At the DFT-r2SCAN level, glide on (111) with slip vector 1/2[1-10] in BN in F-43m (shuffle-type slip, both in-plane axes elongated by 2%) (remark: not checked against measurements) shows an unstable stacking fault energy γ_usf with in-plane relaxation also allowed of 7065 mJ/m² and a u_max/u_slip on the γ-line, relaxed both normal to the plane and sideways of 0.5.

According to LDA on r2SCAN geometries, glide on (111) with slip vector 1/2[1-10] in InP in F-43m (shuffle set, 2% biaxial compressive strain in the slip plane) (remark: not checked against measurements) has an unstable stacking fault energy γ_usf with relaxation only normal to the slip plane of 866 mJ/m².

According to DFT-r2SCAN, glide on (111) with slip vector 1/2[1-10] in NiSi2 in Fm-3m (cut at d = 1.55 Å, normal strain ε⊥ = −3% (tension positive), with the work term of the constant normal stress included) (remark: not checked against measurements) has an unstable stacking fault energy γ_usf with relaxation only normal to the slip plane of 1464 mJ/m², a normalised shear displacement at the peak of the γ-line, out-of-plane relaxation only of 0.5 and a τ_max (relaxed only along the normal) of 15.70 GPa.

According to PBEsol on r2SCAN geometries, glide on (111) with slip vector 1/2[1-10] in BAs in F-43m (shuffle-type slip, both in-plane axes elongated by 2%) (remark: not checked against measurements) has an unstable stacking fault energy γ_usf with in-plane relaxation also allowed of 2738 mJ/m².

According to RPBE on r2SCAN geometries, glide on (10-10) with slip vector 1/3[-12-10] in Os in P63/mmc (εxx = εyy = −2%, with x and y in the plane) (remark: not checked against measurements) has an unstable stacking fault energy γ_usf with relaxation only normal to the slip plane of 1249 mJ/m².

According to LDA on r2SCAN geometries, slip by 1/2[1-10] on (110) in TaC in Fm-3m (remark: not checked against measurements) has an unstable stacking fault energy γ_usf with relaxation only normal to the slip plane of 1855 mJ/m².

According to HSE06 on r2SCAN geometries, slip by 1/2[1-10] on (111) in ZnS in F-43m (in the shuffle set, under 2% compressive biaxial strain in the plane) (remark: not checked against measurements) has an unstable stacking fault energy γ_usf with in-plane relaxation also allowed of 801 mJ/m².

At the RPBE on r2SCAN geometries level, glide on (111) with slip vector 1/2[1-10] in Ni3Si in Pm-3m (glide plane in the 2.00 Å interlayer gap) (remark: not checked against measurements) shows an unstable stacking fault energy γ_usf with relaxation only normal to the slip plane of 899 mJ/m² and a generalized stacking fault energy (GSFE) at the end of the slip path, relaxed only normal to the fault plane of 613 mJ/m².